Calculated properties

## orthorhombic TlPbI₂Br (space group No. 47), 0.5 GPa
GLLB-SC results
conduction-band effective mass: 0.62 mₑ

## orthorhombic K₄Cu₂AsSb (space group No. 38), uniaxially strained by -3% along [100], zero transverse strain
hybrid DFT (HSE06) results
conduction-band effective mass: 0.35 mₑ

## orthorhombic LiCaCl₃ (space group No. 36)
HSE06+D3(BJ) results
conduction-band effective mass: 0.47 mₑ

## monoclinic LiNb₃O₈ (space group No. 14)
DFT (r2SCAN) results
remark: doubtful: two programs disagree under PBEsol
conduction-band effective mass: 2.35 mₑ

## rhombohedral Ga₅Al₃As₈ (space group No. 160), +1% [112̄0] uniaxial strain
EV93 results
conduction-band effective mass: 0.09 mₑ

## tetragonal Yb₄P₂O (space group No. 139)
DFT (PBEsol) results
conduction-band effective mass: 0.18 mₑ

## n-butane (C₄H₁₀), biaxially strained by -1.2% in the (001) plane
HSE06+D3 results
remark: doubtful: two programs disagree under rVV10
conduction-band effective mass: 2.19 mₑ

## trigonal Li₂C₂N₂TeSe (space group No. 156)
DFT (PBEsol) results
conduction-band effective mass: 1.25 mₑ